First-principles data

wurtzite GaN with B on 4.17% of the cation sites, (0001) film at -3% biaxial strain, one quasi-random Ga46B2N48 cell; GGA-PBEsol (remark: not checked against measurements); longitudinal sound speed along c at open circuit 8.48 km/s
wurtzite AlN co-doped with Mg (25% of cation sites) and V (12.5% of cation sites), stress-free, Al₃₀Mg₁₂V₆N₄₈ SQS supercell, one configuration; GGA-PBEsol (remark: the gap is narrow, which makes responses unsure); longitudinal sound speed along c at open circuit 8.81 km/s
wurtzite Al0.67Sc0.33N with B on 8.33% of the cation sites, (0001) film at +3% biaxial strain, one quasi-random Al28Sc16B4N48 cell; GGA-PBEsol (remark: not checked against measurements); longitudinal sound speed along c at open circuit 7.69 km/s
Y-substituted wurtzite Al₀.₈₃Sc₀.₁₇N (4.17% cation-site substitution), stress-free, Al₃₈Sc₈Y₂N₄₈ SQS supercell, one configuration; LDA; longitudinal sound speed along c at open circuit 9.26 km/s
wurtzite GaN with Sc on 16.7% of the cation sites, (0001) film at 0% biaxial strain, one quasi-random Ga40Sc8N48 cell; r²SCAN (remark: not checked against measurements); longitudinal sound speed along c at open circuit 7.59 km/s
Ga-substituted wurtzite Al₀.₇₅Sc₀.₂₅N (16.7% cation-site substitution), (0001) layer biaxially strained by +2%, one Al₂₈Sc₁₂Ga₈N₄₈ quasirandom cell, no configurational averaging; LDA (remark: not checked against measurements); longitudinal sound speed along c at open circuit 8.29 km/s
wurtzite AlN with B on 16.7% of the cation sites, with the dopants confined to every second basal plane, stress-free, Al40B8N48 cell; GGA-PBEsol; longitudinal sound speed along c at open circuit 11.24 km/s
wurtzite AlN co-doped with Mg (8.33% of cation sites) and Hf (8.33% of cation sites), (0001) layer biaxially strained by -2%, one Al₄₀Mg₄Hf₄N₄₈ quasirandom cell, no configurational averaging; r²SCAN (remark: not checked against measurements); longitudinal sound speed along c at open circuit 9.57 km/s
wurtzite AlN co-doped with Ca (8.33% of cation sites) and V (4.17% of cation sites), stress-free, Al₄₂Ca₄V₂N₄₈ SQS supercell, one configuration; HSE06; longitudinal sound speed along c at open circuit 10.06 km/s
wurtzite AlN co-doped with Zn (12.5% of cation sites) and Si (12.5% of cation sites), stress-free, Al₃₆Zn₆Si₆N₄₈ SQS supercell, one configuration; GGA-PBEsol; longitudinal sound speed along c at open circuit 10.15 km/s
wurtzite AlN with Ca on 8.33% of the cation sites and Hf on 8.33% of the cation sites, (0001) film at 0% biaxial strain, one quasi-random Al40Ca4Hf4N48 cell; r²SCAN (remark: not checked against measurements); longitudinal sound speed along c at open circuit 8.89 km/s
wurtzite GaN co-doped with Ca (4.17% of cation sites) and Ti (4.17% of cation sites), stress-free, Ga₄₄Ca₂Ti₂N₄₈ SQS supercell, one configuration; r2SCAN+rVV10 (remark: not checked against measurements); longitudinal sound speed along c at open circuit 7.86 km/s
wurtzite GaN with Ca on 8.33% of the cation sites and Zr on 8.33% of the cation sites, (0001) film at +2% biaxial strain, one quasi-random Ga40Ca4Zr4N48 cell; LDA (remark: not checked against measurements); longitudinal sound speed along c at open circuit 7.05 km/s
wurtzite AlN with Zn on 8.33% of the cation sites and Si on 8.33% of the cation sites, (0001) film at -2% biaxial strain, one quasi-random Al40Zn4Si4N48 cell; r²SCAN (remark: not checked against measurements); longitudinal sound speed along c at open circuit 11.09 km/s
wurtzite GaN with Li on 12.5% of the cation sites and Zr on 25% of the cation sites, stress-free, one quasi-random Ga30Zr12Li6N48 cell; HSE06 (remark: not checked against measurements); longitudinal sound speed along c at open circuit 6.19 km/s
wurtzite Al₀.₆₇Sc₀.₃₃N co-doped with Zn (8.33% of cation sites) and Ti (8.33% of cation sites), stress-free, Al₂₄Sc₁₆Ti₄Zn₄N₄₈ SQS supercell, one configuration; HSE06; longitudinal sound speed along c at open circuit 7.98 km/s
wurtzite AlN with Zn on 8.33% of the cation sites and Ti on 8.33% of the cation sites, (0001) film at +3% biaxial strain, one quasi-random Al40Zn4Ti4N48 cell; r2SCAN+rVV10 (remark: not checked against measurements); longitudinal sound speed along c at open circuit 9.30 km/s
B-substituted wurtzite Al₀.₇₅Sc₀.₂₅N (8.33% cation-site substitution), (0001) layer biaxially strained by +1%, one Al₃₂Sc₁₂B₄N₄₈ quasirandom cell, no configurational averaging; r²SCAN (remark: not checked against measurements); longitudinal sound speed along c at open circuit 9.20 km/s
wurtzite Zn0.67Mg0.33O with Ge on 2.08% of the cation sites and compensating vacancies on 2.08% of the cation sites, stress-free, one quasi-random Zn30Mg16GeO48 cell; LDA (remark: not checked against measurements); longitudinal sound speed along c at open circuit 6.52 km/s
Lu-substituted wurtzite GaN (8.33% cation-site substitution), (0001) layer biaxially strained by +3%, one Ga₄₄Lu₄N₄₈ quasirandom cell, no configurational averaging; GGA-PBEsol (remark: not checked against measurements); longitudinal sound speed along c at open circuit 6.82 km/s
wurtzite AlN co-doped with Zn (16.7% of cation sites) and Ti (16.7% of cation sites), (0001) layer biaxially strained by 0%, one Al₃₂Zn₈Ti₈N₄₈ quasirandom cell, no configurational averaging; LDA (remark: not checked against measurements); longitudinal sound speed along c at open circuit 8.90 km/s
Sc-substituted wurtzite AlN (33.3% cation-site substitution), (0001) layer biaxially strained by -1%, one Al₃₂Sc₁₆N₄₈ quasirandom cell, no configurational averaging; r²SCAN (remark: not checked against measurements); longitudinal sound speed along c at open circuit 9.05 km/s
wurtzite GaN with Mg on 2.08% of the cation sites and O on 2.08% of the anion sites, stress-free, one quasi-random Ga47MgN47O cell; r²SCAN (remark: not checked against measurements); longitudinal sound speed along c at open circuit 8.10 km/s
wurtzite AlN co-doped with Mg (25% of cation sites) and Ta (12.5% of cation sites), (0001) layer biaxially strained by +1%, one Al₃₀Mg₁₂Ta₆N₄₈ quasirandom cell, no configurational averaging; r²SCAN (remark: not checked against measurements); longitudinal sound speed along c at open circuit 7.72 km/s